Co(IO3)3 (P63) by r²SCAN, static, by perturbation theory -> zero-frequency second-order non-linear optical coefficient d of the powder 13.82 pm/V, maximum co-polarised NLO coefficient d in the static limit 16.62 pm/V